Within transition-state theory on rev-vdW-DF2//r2SCAN+rVV10 (no better than guessing on published processes), the initial uptake of tricarbonyl(trimethylenemethane)ruthenium after the inhibitor 3-hexyne (100 Pa; a full layer wherever it stays) on pair of bare W(110) and, as its reference, amorphous SiO2 with 4.1 OH/nm² (p_precursor = 10 Pa) (remark: this method missed its lab check on sticking probabilities; first steps on ideal surfaces, not a film's selectivity; one patch of a glass that a learned potential made; the reference surface relaxed to a lower form; the slab has a lower form; this approach missed its lab check on selectivity; uptake on W(110) is rough) is found to have a log10 of the uptake selectivity for W(110) over SiO2 (ratio of rates) at 150 °C of -26.3.